Simulation summary

Compound	Space group	System	Theory	Remark	Surface formation energy [J/m²]	experiment
monoclinic TiTaO4	P2/c	(001) surface, 10.0 Å thick layer	MACE-MPA-0 (machine-learned potential)	-	0.75	-
orthorhombic MoAs2 (molybdenum diarsenide)	Cmc21	(010) surface, 11.7 Å thick layer	MS1	doubtful: it includes the strain energy of another functional's geometry	1.08	-
hexagonal MnMoP2	P63/mmc	(11-20) surface, 4.8 Å thick layer	HSE06	doubtful: it includes the strain energy of another functional's geometry	1.89	-
orthorhombic Co6Ga5Ge	Cmmm	(010) surface, 6.0 Å thick layer	HSE03	doubtful: it includes the strain energy of another functional's geometry	1.01	-
cubic In (indium)	P4132	(001) surface, 8.1 Å thick layer	r²SCAN	-	0.34	In (I4/mmm): mean surface energy 0.63 J/m² (generally measured just below the melting point)
monoclinic NaVF4	P21/c	(001) surface, 3.7 Å thick layer	HSE06	-	0.35	-
PbClI	P4/nmm	(100) surface, 11.8 Å film	r2SCAN+rVV10	-	0.28	-
tetragonal BaPt2As	I-42d	(110) surface, 7.3 Å thick layer	rev-vdW-DF2	doubtful: it includes the strain energy of another functional's geometry	0.91	-
tetragonal Ti2Nb3N5	I4/mmm	(110) surface, 6.5 Å thick layer	r²SCAN	-	1.50	-
Pu3Ga	Pm-3m	(111) surface, 7.7 Å film	PBEsol	not the ground state	1.29	-
tetragonal Y2ZnAl	P4/mmm	(110) surface, 10.0 Å thick layer	r2SCAN+SOC	doubtful: it includes the strain energy of another functional's geometry	1.18	-
cubic CaInF6	Fm-3m	(001) surface, 17.2 Å thick layer	PBEsol	-	0.26	-
rhombohedral Ti2GaN	R3m	(11-20) surface, 5.9 Å thick layer	BEEF-vdW	doubtful: it includes the strain energy of another functional's geometry	2.08	-
tetragonal Ti4Nb3	I4/mmm	(110) surface, 4.6 Å thick layer	HSE06	doubtful: it includes the strain energy of another functional's geometry	1.99	-
trigonal PtB (platinum monoboride)	P-3m1	(10-10) surface, 15.9 Å thick layer	LDA	doubtful: it includes the strain energy of another functional's geometry	1.88	-
HfSi2C3	Imm2	(100) surface, 9.6 Å film	PBEsol	-	2.05	-
V4W3Mn	P4/mmm	(110) surface, 10.6 Å film	PBEsol	-	3.19	-
tetragonal PdAg4Zn5	P4/mmm	(101) surface, 12.1 Å thick layer	r²SCAN	-	1.22	-
trigonal V3WAl2C2	P3m1	(11-20) surface, 7.3 Å thick layer	r2SCAN+SOC	doubtful: it includes the strain energy of another functional's geometry	2.91	-
tetragonal Ti2CoPd	P4/mmm	(110) surface, 4.0 Å thick layer	PBEsol	-	2.02	-
anatase TiO2	I41/amd	(110) surface, 6.7 Å film	PBEsol	-	1.37	TiO2 (anatase, I41/amd): mean surface energy 0.74 J/m² (anhydrous surface)
tetragonal Cs5HF4	I4/m	(110) surface, 6.7 Å thick layer	r2SCAN+D3(BJ)-ATM+SOC	doubtful: it includes the strain energy of another functional's geometry	0.29	-
Y2CuAl3	Cm	(010) surface, 4.4 Å film	HSE06	doubtful: it includes the strain energy of another functional's geometry	1.38	-
orthorhombic Cs2PdSb2	Cmcm	(010) surface, 22.6 Å thick layer	r²SCAN	-	0.16	-
tetragonal Cu2Al	I41/amd	(001) surface, 11.1 Å thick layer	HISS	doubtful: it includes the strain energy of another functional's geometry	1.50	-
tetragonal Cr8N	P42/mnm	(100) surface, 4.1 Å thick layer	PBEsol	-	3.33	-
tetragonal Sc4AgZn5	P4/mmm	(110) surface, 6.9 Å thick layer	MACE-MPA-0 (machine-learned potential)	-	1.15	-
orthorhombic In2TeMoO8	Cmmm	(010) surface, 10.4 Å thick layer	PBEsol	-	0.38	-
cubic BaCaAu2	Fm-3m	(110) surface, 10.7 Å thick layer	HSE06	doubtful: it includes the strain energy of another functional's geometry	0.31	-
tetragonal Zr2MoGe2	P4/mbm	(100) surface, 6.8 Å thick layer	r2SCAN+SOC	doubtful: it includes the strain energy of another functional's geometry	2.37	-
tetragonal CaMgSb	I4/mmm	(100) surface, 8.8 Å thick layer	PBEsol	-	0.86	-
monoclinic Y3RhNi	P21/m	(110) surface, 13.7 Å thick layer	HSE06	doubtful: it includes the strain energy of another functional's geometry	1.29	-